Simulation summary

## Bi2RuScO6 (space group No. 146), point defect Si_Bi (site 1 of 2), 1 out of 6
GGA-PBEsol results
ΔE_sub: -2.1 eV

## Au5CuSn6 (space group No. 12), point defect Ag_Au (site 1 of 3), 1 out of 15
PBE+D3 results
remark: doubtful: it includes the strain energy of another functional's geometry
ΔE_sub: 0.3 eV

## Sc3Ta3Cd2 (space group No. 115), point defect Nb_Ta (next to 4 Cd, 4 Sc and 4 Ta), 1 out of 12
GGA-PBE results
ΔE_sub: -0.1 eV

## WHfS2Te2 (space group No. 187), point defect P_Te, 1 out of 8
PET-MAD-S 1.6 (machine-learned potential) results
remark: doubtful: it includes the strain energy of another functional's geometry
ΔE_sub: 0.1 eV

## CdZn3Se2Te2 (space group No. 6), point defect In_Zn (site 3 of 3), 1 out of 12
GGA-PBEsol results
ΔE_sub: 1.1 eV

## Sn3S2Se4, point defect Fe_Sn (next to 3 S and 3 Se) in a sheet, 1 out of 9
GGA-PBE results
ΔE_sub: 0.7 eV

## TaWMoP3 (space group No. 156), point defect C_P (next to 3 Ta and 3 W), 1 out of 12
GGA-PBE results
ΔE_sub: 1.7 eV

## KCoO2 (space group No. 67), point defect Sn_Co, 1 out of 8
r²SCAN results
remark: doubtful: it includes the strain energy of another functional's geometry
ΔE_sub: -0.2 eV